First-principles data

ferroelectric LiTaO3 (R3c), Cu on Ta's site by DD-RSH-CAM (remark: this method missed its lab check on levels) => ZPL of the conduction-band-to-defect transition (initial charge state -2) 3.95 eV, relaxation energy for electron capture in charge state -2 1.29 eV, average phonon energy ⟨ħω⟩ for electron trapping at a defect of charge -2 90 meV, Huang–Rhys factor S (lower bound, electron capture, q = -2) 14.3, configuration-coordinate crossing-point barrier for electron capture by the -2 charge state 1.36 eV, emission maximum assuming radiative electron capture by a center of charge -2 2.66 eV
single In adatom on bare CoSi2(111), ending in a Si-Co-Si trilayer by RPBE (remark: the same calculation in r2SCAN+rVV10 missed its lab check on barriers; the saddle is unconfirmed) => adatom migration barrier for hopping in the most favorable direction 0.341 eV
amorphous InGaO_x (In/Ga = 1/1), Ga atom (bonded to 4 O; to 5 O without the defect; 2.22 Å from the defect) at an O vacancy (charge +2; the missing O was bonded to 1 In and 2 Ga; nearest metals Ga at 2.2 Å, Ga at 2.3 Å, In at 2.5 Å, Ga at 2.8 Å and Ga at 3.6 Å) by r2SCAN meta-GGA (remark: not checked against measurements; a learned potential made the glass; without the cell's charged background, about 0.2 eV higher per unit of positive charge; with the core hole its sign may differ) => initial-state gallium 1s core-electron binding energy minus its mean value in the film without defects 0.71 eV, Ga 1s binding energy shift in the initial-state approximation, relative to the same atom without the defect 0.60 eV
P63mc phase of GaN incorporating 2.7×10²¹ Ti atoms per cm³ in place of 6.25% of its Ga atoms, periodic array of neutral dopants, at the undoped r2SCAN lattice, site symmetry m by r2SCAN meta-GGA (remark: not checked against measurements; another form is close in energy, and other methods may prefer it) => ⟨d_NN⟩ around Ti 1.985 Å, minimum nearest-neighbor bond length d_min of Ti 1.959 Å, largest first-shell Ti–neighbor separation 2.018 Å, Ti off-centering distance 0.05 Å, net magnetisation per impurity atom 0.86 μ_B, mean nearest-neighbour distance at the substitution site in the pristine host 1.948 Å